Computed values

[r2SCAN meta-GGA] Ti3Ta2Nb2Ru7 (Pm), neutral Ti vacancy (site 3 of 3), 28-atom cell: density of electronic states g(E) within roughly 0.4 eV on either side of the Fermi level = 0.621 states/eV per atom
[r2SCAN meta-GGA] Ba3SbO6 (R-3), Sn substituting for Sb (SnSb), 1 in every 4 substituted: density of electronic states g(E) within roughly 0.4 eV on either side of the Fermi level = 0.890 states/eV per atom
[rVV10] NbSeS (Cm): density of electronic states g(E) within roughly 0.4 eV on either side of the Fermi level = 0.746 states/eV per atom
[r2SCAN meta-GGA] Hf4Zr2GaBi2 (Amm2): density of electronic states g(E) within roughly 0.4 eV on either side of the Fermi level = 0.376 states/eV per atom, Hill-averaged shear modulus G_H = 58.44 GPa, polycrystalline Young's modulus (Hill) = 149.6 GPa, formation energy referenced to the P-62m phases of Hf6GaBi2 and Zr6GaBi2 = -31.22 meV per atom, polycrystalline Poisson's ratio ν (Hill average) = 0.280, aggregate compressional wave velocity V_P = 4.077 km s⁻¹
[GGA-PBEsol] Y2FePt3Si4 (C222), Lu substituting for Y (LuY), 1 in every 6 substituted: density of electronic states g(E) within roughly 0.4 eV on either side of the Fermi level = 0.446 states/eV per atom
[r2SCAN meta-GGA] YMnVSi2 (I-4m2), neutral Mn-on-V antisite, 25-atom cell (remark: doubtful): density of electronic states g(E) within roughly 0.4 eV on either side of the Fermi level = 0.465 states/eV per atom, spin polarization around the Fermi energy = -19.20 %, total spin magnetic moment of the cell = 9.377 μB, largest atomic spin magnetic moment = 3.201 μB
[r2SCAN meta-GGA] Pd2In (C2/m): density of electronic states g(E) within roughly 0.4 eV on either side of the Fermi level = 0.308 states/eV per atom
[GGA-PBEsol] TaPtGe (Pnma): density of electronic states g(E) within roughly 0.4 eV on either side of the Fermi level = 0.549 states/eV per atom
[HSE06 hybrid DFT] Ta2Pd (Fmmm), neutral Ta-on-Pd antisite (TaPd), supercell size: 27 atoms: density of electronic states g(E) within roughly 0.4 eV on either side of the Fermi level = 0.663 states/eV per atom
[vdW-DF-C09] ScPt6Zn (P4/mmm), Ag substituting for Zn (AgZn), 1 in every 4 substituted: density of electronic states g(E) within roughly 0.4 eV on either side of the Fermi level = 0.752 states/eV per atom
[r2SCAN meta-GGA] Hf3ZrTiN5 (R3m), B substituting for N (BN) (site 2 of 5), 1 in every 20 substituted: density of electronic states g(E) within roughly 0.4 eV on either side of the Fermi level = 0.316 states/eV per atom
[r2SCAN+SOC] Zr6ZnSb2 (P31m), neutral H interstitial (H_i), supercell size: 27 atoms: density of electronic states g(E) within roughly 0.4 eV on either side of the Fermi level = 0.556 states/eV per atom
[BEEF-vdW] ordered Hf0.5Zr0.5Ga (Cc): density of electronic states g(E) within roughly 0.4 eV on either side of the Fermi level = 0.594 states/eV per atom
[r2SCAN meta-GGA] CrFeCo2 (C2/m): density of electronic states g(E) within roughly 0.4 eV on either side of the Fermi level = 1.190 states/eV per atom
[r2SCAN+D3(BJ)] Nb2RhAu2 (Immm): density of electronic states g(E) within roughly 0.4 eV on either side of the Fermi level = 0.675 states/eV per atom
[r2SCAN meta-GGA] Pd6Ge2S (P-62m), Mn substituting for Pd (MnPd) (4-fold site), dopant: Mn, 8.33%: density of electronic states g(E) within roughly 0.4 eV on either side of the Fermi level = 0.394 states/eV per atom, spin polarization around the Fermi energy = -4.88 %, total spin magnetic moment of the cell = 2.257 μB, largest atomic spin magnetic moment = 3.039 μB
[revTPSS] Mg2Ir2Si (P4/mbm), neutral Mg vacancy (VMg), supercell size: 40 atoms: density of electronic states g(E) within roughly 0.4 eV on either side of the Fermi level = 0.362 states/eV per atom
[HSE12s] Pt2NiAl3 (P-4m2), Ga substituting for Pt, 1 in 8: density of electronic states g(E) within roughly 0.4 eV on either side of the Fermi level = 0.379 states/eV per atom
[GGA-PBEsol] Mn3Fe3Pt2Ni2 (P4mm), Al substituting for Fe (AlFe) (next to 8 Fe and 4 Mn), dopant: Al, 16.7%: density of electronic states g(E) within roughly 0.4 eV on either side of the Fermi level = 0.931 states/eV per atom, spin polarization around the Fermi energy = -6.25 %, total spin magnetic moment of the cell = 34.84 μB, largest atomic spin magnetic moment = 3.417 μB
[GGA-PBEsol] Ru3IrCu2Al6 (P4mm), neutral Ru vacancy (site 1 of 3), 48-atom cell: density of electronic states g(E) within roughly 0.4 eV on either side of the Fermi level = 0.391 states/eV per atom
[OFR2] Hf3Rh2NiInAl2 (Cm), neutral Rh vacancy (VRh), supercell size: 27 atoms: density of electronic states g(E) within roughly 0.4 eV on either side of the Fermi level = 0.519 states/eV per atom
[r2SCAN meta-GGA] Pt4Ni3Al2 (C2/m), neutral Ni vacancy (VNi) (next to 4 Al and 8 Pt), supercell size: 36 atoms: density of electronic states g(E) within roughly 0.4 eV on either side of the Fermi level = 0.675 states/eV per atom, spin polarization around the Fermi energy = -36.65 %, total spin magnetic moment of the cell = 6.637 μB, largest atomic spin magnetic moment = 0.775 μB
[DFT-LDA] MnPd9Au2 (P4/mmm), Ag substituting for Au (AgAu), 1 in every 4 substituted: density of electronic states g(E) within roughly 0.4 eV on either side of the Fermi level = 1.129 states/eV per atom, spin polarization around the Fermi energy = 6.20 %, largest atomic spin magnetic moment = 3.780 μB
[DFT-LDA] La6GeBi2Te3 (C2/m): density of electronic states g(E) within roughly 0.4 eV on either side of the Fermi level = 0.353 states/eV per atom